DFT results

Crystal & Case & Functional & Remark & Result \\
\hline
dried a-SiO₂ substrate with strained Si exposed at the surface and free OH at 1.4 groups/nm² & reaction SiHCl3 → SiHCl2* + Cl* (opening one of the surface's Si-O bonds), A = 1.45 nm², P = 10 Pa & transition-state theory on HSE06-D3(BJ)//r2SCAN+rVV10 & r2SCAN+rVV10 missed its lab check on sticking probabilities; one patch of a glass that a learned potential made; the product can fall back, so it assumes a further step that takes 1 s; the slab has a lower form & log10 of the net rate per site in s⁻¹, ignoring competing reactions (150 °C) 2.2; log10 of the net rate per site in s⁻¹, ignoring competing reactions (250 °C) 0.3; log10 of the net rate per site in s⁻¹, ignoring competing reactions (350 °C) -1.8; log10 of the net rate per site in s⁻¹, ignoring competing reactions (450 °C) -3.3 \\
a-Si₃N₄ with 4.3 NH₂/nm² and 4.3 NH/nm² & reaction N-H* + Ru(tmm)(CO)3 → N-Ru(CO)3(tmm·H)* (Ru(tmm)(CO)3 = tricarbonyl(trimethylenemethane)ruthenium) at a full inhibitor layer of CF3COOH (bound by CF3COOH + NH2* → C2O2F3* + NH3; 3.4 per nm²), less one molecule per cell,, A = 1.16 nm², P = 10 Pa & transition-state theory on ωB97M-V//r2SCAN+rVV10 & not checked against measurements; from a constrained structure, not a true saddle; its edge-sharing tetrahedra may be unusually reactive; one patch of a glass that a learned potential made; the product can fall back, so it assumes a further step that takes 1 s; the slab has a lower form; the true top may be higher; with estimated vibrations & log10 of the net rate per site in s⁻¹, ignoring competing reactions (150 °C) -11.9; log10 of the net rate per site in s⁻¹, ignoring competing reactions (250 °C) -12.2; log10 of the net rate per site in s⁻¹, ignoring competing reactions (350 °C) -12.4 \\